Task: estimate the r2SCAN result for Sc2InGaS6 (space group P-6m2).
Answer: mean atomic volume 22.0 Å³ per atom

Q: What does BLYP give for Al2GaSrAs (space group P3m1, no. 156)?
A: The mean atomic volume is 25.6 Å³ per atom.

Task: estimate the PET-MAD-S 1.6 (machine-learned potential) result for NiTi3Si4 (space group Pmc2_1, no. 26) (+1% biaxial strain in the (001) plane).
Answer: mean atomic volume 14.3 Å³ per atom

Task: estimate the PBEsol result for Cd3MgSn2O8 (space group Pm) (-2% biaxial strain in the (100) plane).
Answer: mean atomic volume 12.0 Å³ per atom

Task: estimate the PBEsol result for W3Ti2HfN6 (space group P3m1, no. 156) (+2% biaxial strain in the (0001) plane).
Answer: mean atomic volume 10.3 Å³ per atom

Q: What does r2SCAN give for C3Si (space group P3m1, no. 156)?
A: The mean atomic volume is 8.1 Å³ per atom.

Task: estimate the PBE result for In2Ni4MnLu (space group R-3m, no. 166) (+1.6% biaxial strain in the (0001) plane).
Answer: mean atomic volume 15.6 Å³ per atom

Q: What does PET-OMat-S (machine-learned potential) give for GeSi5C5Sn (space group P3m1, no. 156)?
A: The mean atomic volume is 12.8 Å³ per atom.